Computed values

Crystal & System & Functional & Remark & Result \\
\hline
(111) surface of germanium with one H atop every top-layer Ge atom & etch step (*Ge)3Ge(NH2) + HCl(g) → (*Ge)2GeCl(NH2) + *GeH (HCl breaking the Ge-Ge back bond), 1.25 nm² cell & transition-state theory on RPBE//r2SCAN+rVV10 & r2SCAN+rVV10 missed its lab check on barriers; a higher saddle may lie on the way & log10 of the gas-surface reaction rate per open site in s⁻¹ at 1 Torr and 25 °C, gas phase as the initial state -27.8; log10 of the gas-surface reaction rate per open site in s⁻¹ at 1 Torr and 250 °C, gas phase as the initial state -14.8; log10 of the gas-surface reaction rate per open site in s⁻¹ at 1 Torr and 600 °C, gas phase as the initial state -7.8 \\
α-quartz SiO$_2$(10-10) with 7.6 vicinal silanols per nm² & etch step (*O)3SiF + HF(g) → (*O)2SiF2 + *OH (HF breaking the Si-O back bond, with a neighbouring group of the surface as the proton's relay), 1.31 nm² cell & transition-state theory on HSE06-D3(BJ)//r2SCAN+rVV10 with a ωB97M-V cluster correction & r2SCAN+rVV10 missed its lab check on barriers & log10 of the elementary-step rate per free surface site in s⁻¹ from the gas at p = 1 Torr and T = 25 °C -18.8; log10 of the elementary-step rate per free surface site in s⁻¹ from the gas at p = 1 Torr and T = 250 °C -10.0; log10 of the elementary-step rate per free surface site in s⁻¹ from the gas at p = 1 Torr and T = 600 °C -5.3; log10 k (k in s⁻¹, reaction from the adsorbed state, 25 °C) -18.8; log10 k (k in s⁻¹, reaction from the adsorbed state, 250 °C) -5.6; log10 k (k in s⁻¹, reaction from the adsorbed state, 600 °C) 1.4 \\